Calculations on a (211)-oriented surface of cubic barium titanium oxide (half a layer of O termination above BaTiO, from the bulk band edges) with r²SCAN yield an electron affinity χ of 3.90 eV. In experiments on BaTiO3 (P4mm), the electron affinity is 3.82 eV.
With HSE06, we obtain for the (01-12) surface of CaZn3(CO3)4 (R32) (ending in O over O, ZnC, O and O, from the bulk band edges) an electron affinity χ of 1.83 eV.
With HSE06, we obtain for the (100) surface of LaSiAs3 (Pna21) (ending in 2 As over Si, from the bulk band edges) an electron affinity χ of 4.29 eV.
With r²SCAN, we obtain for a (021)-oriented surface of Ba$_5$Si$_2$N$_6$ (#19) (2 Ba termination above Ba, N, N and 2 Ba, from the bulk band edges) an electron affinity χ of 0.27 eV.
Calculations on a (100)-oriented surface of SnGe$_2$O$_6$ (#15) (O termination above Sn, from the bulk band edges) with HSE06 yield an electron affinity χ of 5.39 eV.
With r²SCAN, we obtain for a (01$\bar{1}$1)-oriented surface of V$_5$Ba$_5$O$_{14}$ (#164) (Ba termination above O, from the bulk band edges) an electron affinity χ of 1.79 eV.
With r2SCAN+rVV10, we obtain for the (001) surface of Nb(S2)(P2S6) (Cmce) (ending in S over 2 S, from the bulk band edges) an electron affinity χ of 4.06 eV.
With r²SCAN, we obtain for a (111)-oriented surface of Mo$_2$Ba$_5$N$_7$ (#2) (Ba termination above Ba, N, N, N, 2 Ba, BaN, N, N and Mo, from the bulk band edges) (remark: The ionisation energy lies outside the usual range, so it may be wrong) an electron affinity χ of 0.19 eV.
Calculations on the (103) surface of Sr3Ga2O6 (I4/mmm) (ending in 2 O over Ga and Sr, from the bulk band edges) with HSE06 yield an electron affinity χ of 2.68 eV.
Calculations on a (001)-oriented surface of Au$_2$ZnF$_8$ (#14) (F termination above F and Au, from the bulk band edges) with r²SCAN yield an electron affinity χ of 6.95 eV.
With r²SCAN, we obtain for the (010) surface of SrB4O7 (Pmn21) (ending in 2 O over 2 B and SrO, from the bulk band edges) an electron affinity χ of -1.02 eV.
Calculations on a (110)-oriented surface of LaSi$_2$P$_6$ (#36) (P termination above 2 P, from the bulk band edges) with HSE06 yield an electron affinity χ of 3.83 eV.